Formula, Space group, System, Method, Result
Zr3TaS8 (zirconium tantalum sulfide), "R-3m, #166", "sheet, 1 monolayer", r²SCAN+D3(BJ), theoretical bandgap energy 0.0 eV
Ni2Cu intermetallic, "I41/amd, #141", -, hybrid DFT (HSE06), theoretical bandgap energy 0.0 eV
HfSbTe, Immm, -, DFT (r2SCAN), ΔHf -0.7 eV atom⁻¹
CsSnFBr2, "P-1, #2", "neutral vacant Cs site, 30 atoms/cell", HISS, theoretical widest band gap in the vicinity of the Fermi level 2.118 eV; theoretical ε(lowest unoccupied) − ε(highest occupied) 1.409 eV; total magnetic moment per cell 1 μB; largest local magnetic moment (spin contribution) 0.141 μB